At the PET-OMat-S+D3(BJ) (machine-learned potential) level, inverse perovskite Ca₃SnO (+0.75% (110) biaxial strain) shows a lowest optical phonon at the zone centre (negative if imaginary) of 114.2 cm⁻¹.
At the LDA level, VMnGa [I4mm] (+0.75% uniaxial strain along [001]) shows a volume of 12.0 Å³/atom.
According to PET-OMat-S (machine-learned potential), orthorhombic NiCu₃ [Pmmm, No. 47] has a formation energy of 0.01 eV/atom.
According to BEEF-vdW, trigonal Pb₂P₂Te₅ [P3̄m1, No. 164] has a lowest optical phonon at the zone centre (negative if imaginary) of -75.05 cm⁻¹.
According to HISS, hexagonal PtSn (-1.5% (0001) biaxial strain) has a lowest optical phonon at the zone centre (negative if imaginary) of 89.08 cm⁻¹.
According to r²SCAN, tetragonal AgCu₂PS₄ [I4̄2m, No. 121] has a lowest optical phonon at the zone centre (negative if imaginary) of 35.16 cm⁻¹, a mean lattice thermal conductivity at 300 K of 1.282 W/(m K), a lattice thermal conductivity across the c axis at 300 K of 1.369 W/(m K), a lattice thermal conductivity along the c axis at 300 K of 1.108 W/(m K) and a mean lattice thermal conductivity at 300 K with a single isotope of each element of 1.284 W/(m K).
According to HSE06, monoclinic Na₂In₂OSe₃ [C2, No. 5] has a formation energy of -1.08 eV/atom.
According to r²SCAN, tetragonal CoNiZnGa [I4̄m2, No. 119] has a density of states within about 0.2 eV of the Fermi level of 0.612 states/eV per atom and a mean Fermi velocity of 3.413 10⁵ m/s.
At the LDA level, BeCdO2 [I-42d] (at 12 GPa) shows a mean electronic relative permittivity of 4.658, a long-wavelength refractive index (mean over directions) of 2.158 and a birefringence (extraordinary less ordinary index) of 0.002.
According to r²SCAN, orthorhombic Tl₂PdO₂ [Cmc2₁, No. 36] has a mean electron effective mass of 0.41 m_e.
At the HSE06 level, rock-salt CdSe (under an applied pressure of 2 GPa) (remark: doubtful) shows a calculated smallest direct gap of 1.986 eV. When CdSe (hexagonal, P63mc) at ambient pressure is measured, the band gap is 1.75 eV.
At the r2SCAN+D4 level, Al5P2AsN2 [I-4m2] shows a static dielectric constant of 11.3.